Calculations on the reaction Hf(NEtMe)4 → Hf(NEtMe)3* + NEtMe* (with further changes of bonds; Hf(NEtMe)4 = tetrakis(ethylmethylamido)hafnium) on (-111) facet of monoclinic HfO2 bearing 2.3 terminal and 2.3 bridging hydroxyl (OH) groups per square nanometer (1.31 nm² surface unit cell) with HSE06-D3(BJ)//r²SCAN+rVV10 (remark: r2SCAN+rVV10 missed its lab check on barriers; crowded by its periodic images) yield an activation barrier (from the adsorbed state) of 0.73 eV and a transition-state energy (relative to the separated reactants) of -1.89 eV. Calculations on the reaction [C12H28NSi]* + Ru(EtCp)2 → EtCp* + [C12H28NSi]Ru(EtCp)* (Ru(EtCp)2 = bis(ethylcyclopentadienyl)ruthenium) at a full inhibitor layer of (dimethylamino)dimethyl(octyl)silane (bound by SiMe2(nOct)(NMe2) → SiC12H28N* + ½ H2; 1.1 per nm²) on TiN (100), bare (1.78 nm² surface unit cell) with rev-vdW-DF2//r²SCAN+rVV10 (remark: not checked against measurements; from a constrained structure, not a true saddle; its electronic state is in doubt) yield an activation barrier (from the adsorbed state) of 5.33 eV.